PET-OMat-S (machine-learned potential) gives trigonal O6 Ru2 Sr1 in P3̄1m, no. 162 a Voigt–Reuss–Hill shear modulus of 38.44 GPa, a polycrystalline Young's modulus (Hill) of 101.1 GPa, an elastic stiffness coefficient c11 of 212.1 GPa, an elastic stiffness coefficient c12 of 113.6 GPa, an elastic stiffness coefficient c13 of 52.63 GPa and an elastic stiffness coefficient c33 of 84.56 GPa.
MACE-MPA-0 (machine-learned potential) predicts that orthorhombic Ba1 N1 O2 Ta1 in Imma, no. 74 has a Voigt–Reuss–Hill shear modulus of 104.7 GPa, a polycrystalline Young's modulus (Hill) of 260.6 GPa, a Γ-point frequency of the computational cell's topmost phonon branch of 875.5 cm^-1, a νH of 0.245, an aggregate compressional wave velocity VP of 6.046 km s⁻¹ and a transverse acoustic velocity vT in polycrystalline form of 3.513 km s⁻¹.
PET-OMat-S (machine-learned potential) predicts that tetragonal Ir2 Sb1 Y5 in I4/mcm, no. 140 has a Voigt–Reuss–Hill shear modulus of 22.51 GPa, a polycrystalline Young's modulus (Hill) of 60.22 GPa, an elastic stiffness coefficient c11 of 93.18 GPa, an elastic stiffness coefficient c12 of 47.60 GPa, an elastic stiffness coefficient c13 of 51.76 GPa and an elastic stiffness coefficient c33 of 71.31 GPa.
PET-OMAD-S (machine-learned potential) predicts that monoclinic C2 Hf1 N2 Ta4 in C2/m, no. 12 has a Voigt–Reuss–Hill shear modulus of 134.2 GPa, a polycrystalline Young's modulus (Hill) of 341.9 GPa, a Γ-point frequency of the computational cell's topmost phonon branch of 687.9 cm^-1, a HfTa₄N₄–HfTa₄C₄ mixing energy (I4/m endmembers as reference) of 11.07 meV atom⁻¹, a νH of 0.274 and an aggregate compressional wave velocity VP of 5.388 km s⁻¹.
PET-OMAD-S+D3(BJ) (machine-learned potential) gives monoclinic Br1 Cl3 Cs4 I4 Sn2 in C2/m, no. 12 a Voigt–Reuss–Hill shear modulus of 5.28 GPa, a polycrystalline Young's modulus (Hill) of 14.42 GPa, a Γ-point frequency of the computational cell's topmost phonon branch of 241.8 cm^-1, a Cs₂SnCl₂I₂–Cs₂SnBr₂I₂ mixing energy (I4/mmm endmembers as reference) of 0.816 meV atom⁻¹, a νH of 0.365 and an aggregate compressional wave velocity VP of 2.378 km s⁻¹.
MACE-MPA-0 (machine-learned potential) gives tetragonal Ni1 Rh8 in I4/mmm, no. 139 a Voigt–Reuss–Hill shear modulus of 133.1 GPa, a polycrystalline Young's modulus (Hill) of 344.4 GPa, an elastic stiffness coefficient c11 of 472.5 GPa, an elastic stiffness coefficient c12 of 144.5 GPa, an elastic stiffness coefficient c13 of 213.9 GPa and an elastic stiffness coefficient c33 of 409.0 GPa.
PET-OMat-S (machine-learned potential) gives CoNiCu4 in P3m1 a Voigt–Reuss–Hill shear modulus of 61.04 GPa, a polycrystalline Young's modulus (Hill) of 162.4 GPa, an elastic stiffness coefficient c11 of 269.4 GPa, an elastic stiffness coefficient c12 of 118.4 GPa, an elastic stiffness coefficient c13 of 94.88 GPa and an elastic stiffness coefficient c33 of 276.5 GPa.
PET-OMat-S (machine-learned potential) gives Sc5As4S in I4/m a Voigt–Reuss–Hill shear modulus of 54.64 GPa, a polycrystalline Young's modulus (Hill) of 135.4 GPa, an elastic stiffness coefficient c11 of 181.5 GPa, an elastic stiffness coefficient c12 of 46.41 GPa, an elastic stiffness coefficient c13 of 31.01 GPa and an elastic stiffness coefficient c33 of 199.1 GPa.
MACE-MPA-0 (machine-learned potential) predicts that tetragonal Al1 P2 Pt10 Ti1 in I4/mmm, no. 139 has a Voigt–Reuss–Hill shear modulus of 65.29 GPa, a polycrystalline Young's modulus (Hill) of 178.2 GPa, a Γ-point frequency of the computational cell's topmost phonon branch of 340.6 cm^-1, a TiPt₅P–AlPt₅P mixing energy (P4/mmm endmembers as reference) of 2.225 meV atom⁻¹, a νH of 0.364 and an aggregate compressional wave velocity VP of 4.347 km s⁻¹.
SevenNet-l3i5 (machine-learned potential) predicts that YLuCu4O8 in I-4 has a Voigt–Reuss–Hill shear modulus of 53.57 GPa, a polycrystalline Young's modulus (Hill) of 144.9 GPa, a Γ-point frequency of the computational cell's topmost phonon branch of 596.9 cm^-1, an YCu₂O₄–LuCu₂O₄ mixing energy (I41/a endmembers as reference) of 1.016 meV atom⁻¹, a νH of 0.352 and an aggregate compressional wave velocity VP of 5.795 km s⁻¹.
PET-OMat-S (machine-learned potential) gives cubic In1 Mg1 Pt1 in F4̄3m, no. 216 a Voigt–Reuss–Hill shear modulus of 16.55 GPa, a polycrystalline Young's modulus (Hill) of 46.48 GPa, an elastic stiffness coefficient c11 of 107.4 GPa, an elastic stiffness coefficient c12 of 67.21 GPa, an elastic stiffness coefficient c44 of 14.55 GPa and a νH of 0.404.
EAM (force field) predicts that Ag7Cu3 in P4mm has a Voigt–Reuss–Hill shear modulus of 31.76 GPa, a polycrystalline Young's modulus (Hill) of 87.03 GPa, an elastic stiffness coefficient c11 of 159.2 GPa, an elastic stiffness coefficient c12 of 74.69 GPa, an elastic stiffness coefficient c13 of 103.2 GPa and an elastic stiffness coefficient c33 of 124.4 GPa.
DFT-r2SCAN predicts that WNi2Co in Ama2 has a Voigt–Reuss–Hill shear modulus of 114.9 GPa, a polycrystalline Young's modulus (Hill) of 303.4 GPa, a Γ-point frequency of the computational cell's topmost phonon branch of 288.2 cm^-1, a νH of 0.321, an aggregate compressional wave velocity VP of 5.775 km s⁻¹ and a transverse acoustic velocity vT in polycrystalline form of 2.968 km s⁻¹.
DFT-PBEsol gives cubic Ca6 Ir1 Sr2 in Fm3̄m, no. 225 a Voigt–Reuss–Hill shear modulus of 8.64 GPa, a polycrystalline Young's modulus (Hill) of 22.16 GPa, an elastic stiffness coefficient c11 of 23.22 GPa, an elastic stiffness coefficient c12 of 13.77 GPa, an elastic stiffness coefficient c44 of 12.95 GPa and a νH of 0.282.
SevenNet-l3i5 (machine-learned potential) gives monoclinic Hf1 Mg3 N6 Ti2 in C2/m, no. 12 a Voigt–Reuss–Hill shear modulus of 118.2 GPa, a polycrystalline Young's modulus (Hill) of 296.3 GPa, a νH of 0.253, an aggregate compressional wave velocity VP of 7.902 km s⁻¹, a transverse acoustic velocity vT in polycrystalline form of 4.544 km s⁻¹ and a ΘD (elastic) of 687.8 K.
Stillinger-Weber (force field) predicts that hexagonal Se2 Te1 Zn3 in P6₃mc, no. 186 has a Voigt–Reuss–Hill shear modulus of 32.39 GPa, a polycrystalline Young's modulus (Hill) of 85.26 GPa, an elastic stiffness coefficient c11 of 140.9 GPa, an elastic stiffness coefficient c12 of 65.53 GPa, an elastic stiffness coefficient c13 of 46.74 GPa and an elastic stiffness coefficient c33 of 107.7 GPa.
DFT-HSE06 predicts that orthorhombic As3 Ga5 Se3 in Pmm2, no. 25 has a Voigt–Reuss–Hill shear modulus of 30.03 GPa, a polycrystalline Young's modulus (Hill) of 74.77 GPa, a νH of 0.245, an aggregate compressional wave velocity VP of 4.201 km s⁻¹, a transverse acoustic velocity vT in polycrystalline form of 2.441 km s⁻¹ and a ΘD (elastic) of 278.5 K.
PET-MAD-S 1.6 (machine-learned potential) predicts that ZnIn2SnSb4 in I-42m has a Voigt–Reuss–Hill shear modulus of 21.75 GPa, a polycrystalline Young's modulus (Hill) of 55.76 GPa, an elastic stiffness coefficient c11 of 60.68 GPa, an elastic stiffness coefficient c12 of 32.71 GPa, an elastic stiffness coefficient c13 of 33.35 GPa and an elastic stiffness coefficient c33 of 63.82 GPa.
DFT-r2SCAN predicts that rhombohedral Ca1 O6 Pb1 Sr1 Zr1 in R3, no. 146 has a Voigt–Reuss–Hill shear modulus of 65.71 GPa, a polycrystalline Young's modulus (Hill) of 170.1 GPa, an elastic stiffness coefficient c11 of 253.1 GPa, an elastic stiffness coefficient c12 of 118.2 GPa, an elastic stiffness coefficient c13 of 88.00 GPa and an elastic stiffness coefficient c33 of 177.7 GPa.
MACE-MPA-0 (machine-learned potential) gives monoclinic Mg3 O5 Sr1 Zn1 in Cm, no. 8 a Voigt–Reuss–Hill shear modulus of 53.13 GPa, a polycrystalline Young's modulus (Hill) of 132.7 GPa, a Γ-point frequency of the computational cell's topmost phonon branch of 572.7 cm^-1, a νH of 0.248, an aggregate compressional wave velocity VP of 6.031 km s⁻¹ and a transverse acoustic velocity vT in polycrystalline form of 3.490 km s⁻¹.
SevenNet-0 (machine-learned potential) gives FePtCu2 in I-4m2 a Voigt–Reuss–Hill shear modulus of 40.80 GPa, a polycrystalline Young's modulus (Hill) of 112.6 GPa, an elastic stiffness coefficient c11 of 203.0 GPa, an elastic stiffness coefficient c12 of 138.2 GPa, an elastic stiffness coefficient c13 of 140.8 GPa and an elastic stiffness coefficient c33 of 167.9 GPa.
B3LYP gives cubic Ca1 Cu3 O12 Si4 in Im3̄, no. 204 a Voigt–Reuss–Hill shear modulus of 177.2 GPa, a polycrystalline Young's modulus (Hill) of 433.6 GPa, an elastic stiffness coefficient c11 of 472.7 GPa, an elastic stiffness coefficient c12 of 155.4 GPa, an elastic stiffness coefficient c44 of 190.8 GPa and a maximum site-projected spin moment of 0.728 μ_B.
MACE-MPA-0 (machine-learned potential) gives monoclinic O4 Ru1 Ti1 in P2₁/c, no. 14 a Voigt–Reuss–Hill shear modulus of 74.97 GPa, a polycrystalline Young's modulus (Hill) of 201.8 GPa, a νH of 0.346, an aggregate compressional wave velocity VP of 7.654 km s⁻¹, a transverse acoustic velocity vT in polycrystalline form of 3.713 km s⁻¹ and a ΘD (elastic) of 561.3 K.
DFT-PBEsol predicts that orthorhombic Cd1 Hg3 S2 Se2 in Amm2, no. 38 has a Voigt–Reuss–Hill shear modulus of 14.64 GPa, a polycrystalline Young's modulus (Hill) of 40.39 GPa, a Γ-point frequency of the computational cell's topmost phonon branch of 267.0 cm^-1, a νH of 0.380, an aggregate compressional wave velocity VP of 3.239 km s⁻¹ and a transverse acoustic velocity vT in polycrystalline form of 1.427 km s⁻¹.